Simulation summary

Q: What does HSE06+D3 give for F (Fmmm, #69)?
A: The computed E_g^dir is 6.016 eV.

Task: estimate the MS1 result for Fe2NiPb (P4/mmm, #123).
Answer: cell volume per atom 14 A^3/atom

Task: estimate the GAM result for FeS2I (C2/m, #12) ((001) in-plane biaxial strain of +3%).
Answer: computed electronic band gap 0.0 eV

Task: estimate the vdW-DF2 result for Y3Ag2Al7 (R-3m, #166).
Answer: cell volume per atom 20 A^3/atom

Q: What does HSE06 give for Sc2Te3 (Fddd, #70)?
A: The computed E_g^dir is 0.683 eV.

Task: estimate the r2SCAN result for Hf2ZrScNb4 (Cmm2, #35) (ordered, space group Cmm2, 0% unlike pairs).
Answer: N(E) within ~0.4 eV of E_F 1.389 states/eV per atom

Task: estimate the r2SCAN result for Zr5AlC2 (P-6m2, #187).
Answer: computed electronic band gap 0.0 eV

Q: What does PBEsol give for Co2Nb3Ge4 (C2/m, #12)?
A: The formation energy is -0.3 eV/atom.

Q: What does PBEsol give for Ba2TiOS3 (Immm, #71)?
A: The B_0 is 75 GPa.

Task: estimate the MACE-MPA-0 (machine-learned potential) result for Ti4MoCu3 (P4/mmm, #123) (-0.8% strain applied along the [100] axis).
Answer: cell volume per atom 15 A^3/atom

Task: estimate the LDA result for CaSbAsO6 (P-31m, #162) (remark: doubtful).
Answer: orientationally averaged effective hole mass (harmonic average) 4.015 m₀

Q: What does r2SCAN give for PtAgF6 (R-3, #148) (at 12 gigapascals)?
A: The cell volume per atom is 11 A^3/atom.